DFT results

[PBEsol ΔSCF on r2SCAN+rVV10 geometries] bare m-HfO2(001) surface, C atom (bonded to 3 F and C; C-F 1.33 to 1.36 Å, C-C 1.51 Å) of intact adsorbed hexafluoroacetylacetone (enol), coverage 0.95 × 10¹⁴ cm⁻² (remark: not checked against measurements; the surface is metastable, as it has a lower form; at best metastable, as a reacted form is lower; a bond of the surface opens): core-level C 1s binding-energy shift (relative to C bonded to 3 F and C in gaseous Hhfac, 1.32, 1.34, 1.35 and 1.54 Å from its heavy neighbours) = -0.81 eV
[HSE06] AlN, Re replacing Al (Re_{Al}), charge -1, spin 5/2, about C3v symmetry, nucleus: Al with 4 N at 1.89 Å, 5.14 Å from the atom with the most spin: quadrupole coupling eQVzz/h of ²⁷Al = 0.69 MHz, net spin on the atom (in its Voronoi cell) = 0.004 electrons, net s spin on the atom (in its PAW sphere) = 0.001 electrons, net p spin on the atom (in its PAW sphere) = 0.002 electrons
[rev-vdW-DF2] CF2 on Co(0001) with every fcc hollow filled by H, associative (non-dissociative) adsorption at 1.19 nm⁻² (remark: at best metastable, as a reacted form is lower in r2SCAN+rVV10): shortest bond from adsorbate C to surface Co = 1.94 Å
[r2SCAN] hexagonal TiB2 in P6/mmm, vacancy-assisted Fe migration, substitutional on the Ti site, paired with V_Ti (remark: not checked against measurements; activation energies built on it missed their lab check): migration barrier (within the (001) plane) = 5.25 eV, upper bound on the migration barrier (in all three dimensions) = 8.73 eV, top of the highest hop in which the guest moves (above the lowest guest-vacancy pair) = 2.84 eV
[PBE0-D3(BJ)//ωB97X-D3(BJ)] gas-phase dissociative electron attachment e⁻ + Co(MeCp)(C4H6) → Co(MeCp)⁻ + 1,3-C4H6, ligand: butadiene (remark: not checked against measurements): thermochemical threshold energy at 0 K = 1.66 eV
[LDA on r2SCAN+rVV10 geometries] a free-standing (001) film of 6 cation layers cut from monoclinic (P21/c) Hf0.5Zr0.5O2, Hf and Zr in alternate planes, 2×1 cell, bare, doped with 1 Y for Hf and 1 interstitial H per 53 Å² cell, dopants in the second cation layer at the face with the lower vacuum level before doping (remark: not checked against measurements; includes a move of the H to the surface): solution energy (taking up bixbyite Y2O3 and H2O and giving off monoclinic HfO2) = -1.094 eV per Y, change on doping in the vacuum-level step (face with the higher vacuum level before doping minus face with the lower vacuum level before doping) = 1.34 eV
[DD-PBE0 on HSE06 geometries] GaAs, Ti replacing Ga (Ti_{Ga}), charge -1, spin 1, about Td symmetry, nucleus: As with 3 Ga at 2.42 to 2.43 Å and 1 Ti at 2.54 Å, 2.54 Å from the atom with the most spin, mean of 4 alike (remark: the isotropic part lacks core polarization): isotropic ⁷⁵As hyperfine coupling a = -41.2 MHz, axial ⁷⁵As hyperfine coupling b (A∥ = a + 2b) = -1.97 MHz
[rev-vdW-DF2] NH2NH adsorbed on Mo(321) precovered with 3.0 (CH3)3CN per nm², 1.67 nm² cell (remark: this method missed its lab check on clean surfaces; the layer rearranges into a lower form than its reference; the search may have missed a lower arrangement of the layer): formation energy (against NH3(g) and H2(g)) = -0.01 eV